First-principles data

According to r²SCAN, the Σ43 (335)[1-10] symmetric tilt grain boundary in CsCl-type IrAl has a minimum Al-Al internuclear distance of 2.61 Å, a minimum Al–Ir separation of 2.41 Å and a minimum Ir-Ir internuclear distance of 2.52 Å.
At the r²SCAN level, the (321) twin boundary in θ-CuAl2 (remark: may include another fault beside the boundary) shows a minimum Al-Al internuclear distance of 2.65 Å, a minimum Al–Cu separation of 2.43 Å and a minimum Cu-Cu internuclear distance of 2.39 Å.
At the r²SCAN level, the Σ57 (227)[1-10] symmetric tilt grain boundary in CsCl-type RhAl shows a minimum Al-Al internuclear distance of 2.64 Å, a minimum Al–Rh separation of 2.40 Å and a minimum Rh-Rh internuclear distance of 2.58 Å.
According to r²SCAN, the Σ19 (532)[-111] symmetric tilt grain boundary in CsCl-type RuAl has a minimum Al-Al internuclear distance of 2.63 Å, a minimum Al–Ru separation of 2.41 Å and a minimum Ru-Ru internuclear distance of 2.51 Å.
According to r²SCAN, the Σ3 (11-1)/(-1-15)[1-10] asymmetric tilt grain boundary in CsCl-type NiAl has a minimum Al-Al internuclear distance of 2.60 Å, a minimum Al–Ni separation of 2.34 Å and a minimum Ni-Ni internuclear distance of 2.44 Å.
At the r²SCAN level, the Σ11 (332)[1-10] symmetric tilt grain boundary in L12 Al3Sc (remark: a lower structure may exist; may depend on the cell's size) shows a minimum Al-Al internuclear distance of 2.60 Å, a minimum Al–Sc separation of 2.74 Å and a minimum Sc-Sc internuclear distance of 3.70 Å.
According to r²SCAN, the Σ13 (510)[001] symmetric tilt grain boundary in fcc Al has a minimum Al-Al internuclear distance of 2.60 Å.
According to rev-vdW-DF2, aluminum bromide (AlBr3) [P2_1/c] has a closest Al–Al separation of 3.341 Å and a d_min(Al-Br) of 2.253 Å.
According to rev-vdW-DF2, RuAl2 [Fddd] has a closest Al–Al separation of 2.605 Å, a d_min(Al-Ru) of 2.577 Å and a closest Ru–Ru separation of 3.205 Å.
At the rev-vdW-DF2 level, gamma-Al4Cu9 shows a closest Al–Al separation of 2.997 Å, a d_min(Al-Cu) of 2.460 Å and a closest Cu–Cu separation of 2.465 Å.
According to r²SCAN, Al at the Σ27 (115)[1-10] symmetric tilt grain boundary in fcc Cu (substitutional at Cu site, 3.01 solute atoms/nm²) (remark: may depend on the cell's size) has a minimum Al-Al internuclear distance of 2.53 Å, a minimum Al–Cu separation of 2.59 Å and a change in grain boundary normal expansion with respect to the clean boundary of 0.04 Å.
At the rev-vdW-DF2 level, rhombohedral Al4C3 shows a closest Al–Al separation of 2.671 Å, a d_min(Al-C) of 1.924 Å and a closest C–C separation of 3.170 Å.
At the rev-vdW-DF2 level, Hf5Al3 intermetallic [P6_3/mcm] (remark: has imaginary modes) shows a closest Al–Al separation of 3.281 Å, a d_min(Al-Hf) of 2.796 Å and a closest Hf–Hf separation of 2.824 Å.
According to rev-vdW-DF2, FeSi-type AlPt has a closest Al–Al separation of 3.032 Å, a d_min(Al-Pt) of 2.616 Å and a closest Pt–Pt separation of 3.031 Å.
At the rev-vdW-DF2 level, Mo3Al8 intermetallic [C2/m] shows a closest Al–Al separation of 2.655 Å, a d_min(Al-Mo) of 2.552 Å and a closest Mo–Mo separation of 3.355 Å.
According to rev-vdW-DF2, Rh2Al9 intermetallic [P2_1/c] has a closest Al–Al separation of 2.744 Å and a d_min(Al-Rh) of 2.459 Å.